NiAl [Pm-3m], randomly placed Ti atoms on Al sites, 2.8 per 100 lattice sites, or 6% of the Al sites by GGA-PBEsol => typical distance from Ti to the nearest Ti 4.49 Å, typical distance from Ti to the nearest Al 2.86 Å, typical distance from Ti to the nearest Ni 2.48 Å, typical distance from Al to the nearest Al 2.85 Å, typical distance from Al to the nearest Ni 2.47 Å, typical distance from Ni to the nearest Ni 2.85 Å
cubic IrAl [Pm-3m, cubic], random distribution of Ti on the Al sublattice, defect-to-lattice-site ratio 6.1:100, corresponding to 12% of the aluminum positions by GGA-PBEsol (remark: a cell changed shape, which a film might not allow) => typical distance from Ti to the nearest Ti 3.54 Å, typical distance from Ti to the nearest Al 2.93 Å, typical distance from Ti to the nearest Ir 2.60 Å, typical distance from Al to the nearest Al 2.93 Å, typical distance from Al to the nearest Ir 2.59 Å, typical distance from Ir to the nearest Ir 2.93 Å